trigonal ordered In0.25Al0.75N [No. 156], -2.4% [0001] uniaxial strain by PET-OMat-S (machine-learned potential) (remark: without LO-TO splitting) => highest phonon wavenumber at q = 0 (without LO–TO splitting) 813 1/cm
BaCaSn2O6 [I-42m] by MACE-MPA-0+D3(BJ) (machine-learned potential) (remark: without LO-TO splitting) => highest phonon wavenumber at q = 0 (without LO–TO splitting) 719 1/cm